- GaN, Mg_Ga–Mn_Ga complex, Cs geometry, charge q = -1: RPBE at r²SCAN's lattice average Mg–N bond length over 4 bonds to the defect Mg 2.038 angstrom